Computed values

formula & symmetry & case & method & frequency below which heat is carried in 100 nm grains (50%) [cm-1] & frequency below which heat is carried in 100 nm grains (90%) [cm-1] \\
\hline
perovskite CaCsH3 & Pm-3m & at 300 kelvin & r2SCAN & 143 & 173 \\
HfMgO3 & R3c & at 300 kelvin & r2SCAN & 87 & 161 \\
Y3GdO6 & C2 & at 300 kelvin & r2SCAN & 68 & 158 \\
Ca2BaSb2 & P-3m1 & at 600 kelvin & r2SCAN+rVV10 & 49 & 78 \\
Bi2MgO4 & C2/m & at 300 K & r2SCAN & 65 & 269 \\
KEuMo2O8 & P-1 & at 600 K & r2SCAN & 55 & 669 \\
YIn3S6 & P21/m & at 300 K & r2SCAN & 47 & 150 \\
MnGeN2 & Pna2_1 & at 300 kelvin & r2SCAN & 104 & 224 \\
Ru2Ba5O10 & C222_1 & at 300 kelvin & r2SCAN & 44 & 437 \\
Tb2OSeF2 & P63/m & at 300 K & r2SCAN & 68 & 148 \\
Cr3Al2CoS8 & R3m & at 300 kelvin & r2SCAN & 84 & 195 \\
TaMnSr2O6 & P2_1/c & at 600 kelvin & r2SCAN+U & 82 & 381 \\
Ca4As2S & I-42d & at 600 K & r2SCAN & 66 & 183 \\
Sc2CaTe4 & P2/m & at 600 kelvin & r2SCAN+rVV10 & 57 & 120 \\
TiLaAsO2 & Cmcm & at 600 kelvin & r2SCAN & 89 & 251 \\
melilite-type Be2Y2GeO7 & - & at 600 kelvin & r2SCAN & 79 & 388 \\